Task: estimate the LDA result for a (100)-oriented monoclinic intermetallic V$_3$Co$_7$ surface (C2/m) (t$_{film}$ = 12.4 Å) (remark: doubtful).
Answer: electronic density of states near the Fermi level (within about 0.2 eV) 0.969 states/eV per atom, spin polarization near E$_F$ -17.25 % and largest on-site spin moment 0.897 Bohr magnetons